DFT results

MnNi5P (P4/mmm) was studied in r2SCAN, where its G equals 88.3 GPa, its modulus of elasticity equals 230 GPa, its lateral contraction ratio ν equals 0.30, its D_calc equals 7.93 g cm⁻³, its bulk modulus equals 193 GPa and its A_U equals 0.32.

Within r2SCAN+U, BaLaCrO4 (I4mm) is found to have a G of 75.7 GPa, a modulus of elasticity of 193 GPa, a lateral contraction ratio ν of 0.28, a D_calc of 6.59 g cm⁻³, a bulk modulus of 144 GPa and an A_U of 0.11.